{"compound": "interstitial H near the a-Al2O3/a-In3GaZn2O8 interface", "system": "d = 2.5 Å from interface 1 into a-In3GaZn2O8, bonding: 1 O (q = +1), 1 O (q = -1)", "method": "DFT-r2SCAN", "remark": "one site in one model; shallow levels aren't counted", "stable charge across the gap of amorphous In3GaZn2O8 [e]": 1}